Computed values

- MnAu2 (I4/mmm), on the lattice of TiAu2: TM magnetic moment per atom 1.35 μB/atom; vs experiment: unstrained MnAu2 (I4/mmm): saturation moment per atom 1.16 μB (in a saturating field, field-induced ferromagnetic state, above 20 kOe)